Ga3Al3TeSe2S3 (P31m) by MACE-MPA-0+D3(BJ) (machine-learned potential) -> G_H 12.95 GPa, Hill-averaged Young's modulus 32.19 GPa, Γ-point frequency of the computational cell's topmost phonon branch 401.3 cm⁻¹, energy of mixing ΔE_mix (reference states: GaAlTeS and GaAlSeS, both in space group P3m1) -0.827 meV/atom, ν_VRH 0.243
Br3CuFr4 (Cmmm) by PET-MAD-S 1.6 (machine-learned potential) -> G_H 3.57 GPa, Hill-averaged Young's modulus 9.66 GPa, ν_VRH 0.354, longitudinal wave speed c_L in a polycrystal 1.764 km/s, polycrystalline shear wave velocity 0.839 km/s, Debye temperature from elastic constants 76.82 K
Ge3In4PbTe4 (Cm) by rVV10 -> G_H 13.74 GPa, Hill-averaged Young's modulus 35.36 GPa, Γ-point frequency of the computational cell's topmost phonon branch 226.7 cm⁻¹, energy of mixing ΔE_mix (reference states: InGeTe and InPbTe, both in space group R-3m) -0.408 meV/atom, ν_VRH 0.287
In2O3 (Pnnm) by GGA-PBEsol -> G_H 18.94 GPa, Hill-averaged Young's modulus 53.81 GPa, ν_VRH 0.421, longitudinal wave speed c_L in a polycrystal 5.159 km/s, polycrystalline shear wave velocity 1.907 km/s; vs observed: In2O3 (phase not stated): Young's modulus 160.03 GPa (film, 298 K, crystallised by plasma bombardment at -800 V bias, on glass, 30 nm indentation depth, nanoindentation)
InMg2Y3 (P-3m1) by MACE-MPA-0 (machine-learned potential) -> G_H 28.83 GPa, Hill-averaged Young's modulus 72.45 GPa, single-crystal elastic constant C11 99.46 GPa, single-crystal elastic constant C12 29.42 GPa, single-crystal elastic constant C13 20.09 GPa, single-crystal elastic constant C33 108.4 GPa
GeHfO3 (P21/m) by GGA-PBEsol -> G_H 51.14 GPa, Hill-averaged Young's modulus 130.2 GPa, ν_VRH 0.273, longitudinal wave speed c_L in a polycrystal 4.676 km/s, polycrystalline shear wave velocity 2.612 km/s
AlBTe4Zn (I-4) by GGA-PBEsol -> G_H 21.15 GPa, Hill-averaged Young's modulus 54.20 GPa, single-crystal elastic constant C11 64.40 GPa, single-crystal elastic constant C12 19.31 GPa, single-crystal elastic constant C13 37.16 GPa
N2STi2 (I4/mmm) by PET-OMAD-S (machine-learned potential) -> G_H 33.54 GPa, Hill-averaged Young's modulus 93.11 GPa, single-crystal elastic constant C11 177.0 GPa, single-crystal elastic constant C12 132.6 GPa, single-crystal elastic constant C13 104.6 GPa, single-crystal elastic constant C33 211.4 GPa
La2Pt2IBr (C2/m) by PET-OMat-S+D3(BJ) (machine-learned potential) -> G_H 10.92 GPa, Hill-averaged Young's modulus 29.31 GPa, Γ-point frequency of the computational cell's topmost phonon branch 171.4 cm⁻¹, energy of mixing ΔE_mix (reference states: LaPtI and LaPtBr, both in space group P-3m1) 1.733 meV/atom, ν_VRH 0.343
K2Mg3GeP4 (C222) by GGA-PBEsol -> G_H 13.25 GPa, Hill-averaged Young's modulus 33.95 GPa, Γ-point frequency of the computational cell's topmost phonon branch 375.7 cm⁻¹, ν_VRH 0.281, longitudinal wave speed c_L in a polycrystal 4.263 km/s, polycrystalline shear wave velocity 2.351 km/s
TaSi5C6 (P3m1) by PET-OMat-S (machine-learned potential) (remark: doubtful: the cell is unstable against strain in DFT) -> G_H 129.6 GPa, Hill-averaged Young's modulus 320.4 GPa, single-crystal elastic constant C11 422.2 GPa, single-crystal elastic constant C12 100.2 GPa, single-crystal elastic constant C13 75.31 GPa, single-crystal elastic constant C33 473.9 GPa
Al2Ga2NP3 (R3m) by GGA-PBEsol -> G_H 49.95 GPa, Hill-averaged Young's modulus 128.1 GPa, single-crystal elastic constant C11 165.1 GPa, single-crystal elastic constant C12 65.71 GPa, single-crystal elastic constant C13 53.02 GPa